| formula | space group | system | theory | remark | result |
|---|---|---|---|---|---|
| one Na atom on free-standing monolayer h-BN with a single B vacancy whose 3 rim atoms are replaced by O | - | where it lands, in a periodic sheet of 71 atoms | r2SCAN+rVV10 | - | HOMO energy referenced to vacuum at the atom-bearing face -2.56 eV; E_LUMO − E_vac (atom side) -1.80 eV |
| HI adsorbed on fluorinated α-Al2O3(0001), with 15.3 bridging F per nm² | - | coverage 0.73 per nm², intact | r2SCAN+rVV10 | - | net Bader charge of the adsorbate 0.02 e; change in vacuum level on adsorption 0.13 eV |
| an isolated pair of neutral Li and I atoms | - | lowest electronic state found, relative to the separate atoms | scalar-relativistic LDA | not checked against measurements | interaction energy ΔE_int at 0.8 Å 86.52 eV; interaction energy ΔE_int at 0.9 Å 56.01 eV; interaction energy ΔE_int at 1 Å 37.47 eV; interaction energy ΔE_int at 1.1 Å 25.54 eV; interaction energy ΔE_int at 1.2 Å 17.29 eV; interaction energy ΔE_int at 1.3 Å 11.23 eV |
| a-InGaZnO4 at a low density of 4.75 g/cm³ | - | In atom (bonded to 5 O; to 6 O without the defect; 2.42 Å from the defect) at an O vacancy (charge 0; the missing O was bonded to 2 In and 1 Ga; nearest metals Ga at 1.9 Å, In at 1.9 Å, In at 2.4 Å, Zn at 3.3 Å and Zn at 3.4 Å) | DFT-r2SCAN | such values missed their lab check, which had only other elements; a learned potential made the glass; the structure isn't a minimum in HSE06 | ¹¹⁵In C_Q 182 MHz; electric field gradient asymmetry parameter 0.73 |
| Mg-doped polar orthorhombic ZrO2 (Pca2₁) with Mg on 6.25% of cation sites and charge-compensating vacancies on 3.12% of O sites | - | (001) film, biaxial strain ε = +2%, one quasi-random cation arrangement in a Zr30Mg2O62 cell | DFT-r2SCAN | not checked against measurements; the polar phase is strongly distorted | a-axis lattice constant 5.362 Å; lattice constant b 5.179 Å; cell length c 5.056 Å |
| dissociation of gaseous W(CF3)F5 into WF5 and CF3 | - | - | B2GP-PLYP-D3(BJ)//ωB97X-D3(BJ) | not checked against measurements | 0 K bond dissociation energy 1.74 eV |
| GaN | - | Fe substituting for Ga, charge 0, spin 5/2, about C3v symmetry, nucleus: Ga with 4 N at 1.94 to 1.95 Å, 3.19 Å from the atom with the most spin, mean of 6 alike | DFT-HSE06 | the sign means little, as η is near 1 | nuclear quadrupole coupling constant (NQCC) of gallium-69 -1.86 MHz; asymmetry parameter η 0.99 |
| α-AlF3(01-12) (CN = 5 site) | - | ligand transfer F* + BBr3 → Br* + BFBr2, which hands Br to a top Al atom (originally bonded to 5 F), lateral cell area of 1.92 nm² | RPBE//r2SCAN+rVV10 | not checked against measurements | E_ads of the reactant prior to reaction (more negative = stronger binding) 0.27 eV; energy change from the separated reactants to the products as adsorbed, desorption not included 0.04 eV |
| In-Ga-Zn oxide (amorphous, 2:1:2 metal atomic ratio) | - | In atom (bonded to 5 O; to 6 O without the defect; 2.47 Å from the defect) at an O vacancy holding one H (charge -1; as H on metal; the missing O was bonded to 3 In and 1 Ga; nearest metals Ga at 1.6 Å, In at 2.2 Å, In at 2.4 Å, In at 2.5 Å and Ga at 3.4 Å) | HSE06 on r2SCAN geometries | such values missed their lab check, which had only other elements; a learned potential made the glass; it may ionize in a larger cell; metals trap two of the electrons, and in HSE06 such forms are almost never as stable as charge +1; includes a lasting rearrangement of the glass; the sign means little, as η is near 1 | ¹¹⁵In C_Q 181 MHz |
| anatase TiO2 with 1 Nd for Ti and 1 Ta for Ti in 8 formula units | - | lowest arrangement found, stress-free, space group P1 | r2SCAN+rVV10 | not checked against measurements; 4f levels left out | O-projected weight of the valence band edge 0.96; Ti contribution to the conduction band minimum 0.93 |
| Si | - | defect pair of S at a substitutional site and an interstitial Ni atom, overall spin moment 1 μB when the defect charge is +1, 0 μB when it is 0, metastable arrangement when it is +1 | HISS | it has rearranged away from the named sites; this method missed its lab check | charge-state transition level (0/+) referenced to the VBM 0.78 eV; charge-state transition level (0/+) under the CBM 0.64 eV |
| the gas-phase dissociation Ti(iPr)(OMe)3⁻ → Ti(OMe)3 + iPr⁻ | - | - | ωB97M-V//ωB97X-D3(BJ) | not checked against measurements | 0 K dissociation energy 2.73 eV |
| polar orthorhombic (Pca21) HfO2 with Sr on 6.25% of the cation sites and compensating vacancies on 3.12% of the O sites | - | (001) film at -2% biaxial strain, one quasi-random Hf30Sr2O62 cell, single domain, axis 1 the long one and 3 along the polarization as counted from fluorite | DFT-PBEsol | not checked against measurements | elastic modulus C44 89 GPa; elastic modulus C55 86 GPa; elastic modulus C66 119 GPa |
| amorphous In-Ga-Zn oxide (In:Ga:Zn = 1:3:6) | - | 21 Ga atoms, defect-free, quenched sample 4 | r2SCAN with semicore states | such values missed their lab check; a learned potential made the glass | mean absolute C_Q(⁷¹Ga) (all sites) 16.5 MHz; mean abs(C_Q) of ⁷¹Ga (16 sites, Ga–O CN = 4) 17.1 MHz; mean abs(C_Q) of ⁷¹Ga (5 sites, Ga–O CN = 5) 14.6 MHz |
| a-Si3N4 slab terminated by NH2 (4.3 nm⁻²) and NH (4.3 nm⁻²) | - | reaction [C2H3O2]* + Ru(tmm)(CO)3 → [C2H3O2]Ru(tmm)(CO)2* + CO (Ru(tmm)(CO)3 = tricarbonyl(trimethylenemethane)ruthenium) at a full inhibitor layer of acetic acid (bound by AcOH + NH2* → C2H3O2* + NH3; 4.3 per nm²), less one molecule per cell,, 1.16 nm² slab cell, gas phase at 10 Pa | transition-state theory on HSE06-D3(BJ)//r2SCAN+rVV10 | not checked against measurements; an unconfirmed saddle; its edge-sharing tetrahedra may be unusually reactive; one patch of a glass that a learned potential made; the slab has a lower form; with estimated vibrations | log10(k/s⁻¹) from the adsorbed state at 250 °C -3.2 |
| amorphous In-Ga-Zn oxide (In:Ga:Zn = 3:1:1) | - | O atom (bonded to 1 In, 1 Ga and 2 Zn; 3.69 Å from the defect) at an O vacancy (charge +2; the missing O was bonded to 2 In and 2 Zn; nearest metals In at 2.0 Å, Zn at 2.3 Å, Zn at 2.3 Å, In at 3.0 Å and Zn at 3.4 Å) | DFT-r2SCAN | not checked against measurements; a learned potential made the glass; includes a lasting rearrangement of the glass; without the cell's charged background, about 0.2 eV higher per unit of positive charge; with the core hole its sign may differ | initial-state ΔBE(O 1s) vs. the O mean in the defect-free film -0.17 eV; O 1s binding energy shift without final-state effects, relative to the same atom in the absence of the defect 0.05 eV |
| an O vacancy holding two H in amorphous In-Zn oxide (In:Zn = 1:1) | - | mean over sites | HSE06 (relaxed in HSE06) + transition-state theory with r2SCAN prefactors | a learned potential made the glass; not checked against measurements; a larger cell would probably lower r2SCAN's barrier at most sites | log10 of the lowest-barrier reaction rate (per second) from two H on metals to one H on metal and a hydroxyl at 100 °C in charge state 0 -0.3; log10 of the lowest-barrier reaction rate (per second) from two H on metals to one H on metal and a hydroxyl at 250 °C in charge state 0 3.4; log10 of the lowest-barrier reaction rate (per second) from two H on metals to one H on metal and a hydroxyl at 400 °C in charge state 0 5.6 |
| the reaction CH3C(C)C(CH2)CH2* → CH3C(C)C(CH)CH2* + H* on Ru(10-15) | - | - | RPBE//rev-vdW-DF2 | - | energy barrier for the surface reaction from the adsorbed initial state 1.04 eV |
| In-Ga-Zn oxide (amorphous, 4:2:3 metal atomic ratio) | - | Zn atom (bonded to 4 O; 3.44 Å from the defect) at interstitial H (charge +1; as a hydroxyl; nearest metals Zn at 2.5 Å, In at 2.6 Å, In at 2.9 Å, In at 3.1 Å and Ga at 3.2 Å) | DFT-r2SCAN | not checked against measurements; a learned potential made the glass; without the cell's charged background, about 0.2 eV higher per unit of positive charge; with the core hole its sign may differ | initial-state ΔBE(Zn 1s) vs. the Zn mean in the defect-free film 0.38 eV; Zn 1s binding energy shift without final-state effects, relative to the same atom in the absence of the defect 0.10 eV |
| dissociative ionization of gaseous Re(NH2) by electron impact yielding Re⁺ + NH2 + 2 e⁻ | - | - | B2GP-PLYP-D3(BJ)//ωB97X-D3(BJ) | not checked against measurements | thermochemical threshold at 0 K 10.49 eV |
| hydroxylated wurtzite ZnO(0001), with 5.6 bridging OH per nm² | - | reaction O-H* + Hf(NMe2)4 → O-Hf(NMe2)3* + HNMe2 (Hf(NMe2)4 = tetrakis(dimethylamido)hafnium), 1.08 nm² cell | optB88-vdW//r2SCAN+rVV10 | not checked against measurements; the polar slab has an unscreened field | reaction energy from the separated reactants to the adsorbed products -3.60 eV; reaction energy between isolated reactants and isolated products -2.69 eV; net reaction energy with reactants and products at infinite separation and the surface annealed -3.37 eV; desorption energy of the gaseous by-product 0.91 eV |
| wurtzite AlN with Ca on 4.17% of the cation sites and Zr on 4.17% of the cation sites | - | stress-free, one quasi-random Al44Ca2Zr2N48 cell | r2SCAN+rVV10 | - | mean Born effective charge of nitrogen at right angles to the c axis -2.59 e; mean transverse (Born) effective charge Z*T of N for displacement and polarization along c -2.75 e |
| Ca2Pt2Ge | C2/c | r2SCAN structure, axes b < c < a | r2SCAN + SOC | - | ⟨vF⟩ 4.48 ×10⁵ m/s |
| amorphous In-Ga-Zn oxide (In:Ga:Zn = 3:1:2) | - | In atom (bonded to 5 O at 2.04 to 2.21 Å), defect-free, quenched sample 4 | LAK on r2SCAN geometries | such values missed their lab check, which had only other elements; a learned potential made the glass | ¹¹⁵In C_Q -191 MHz |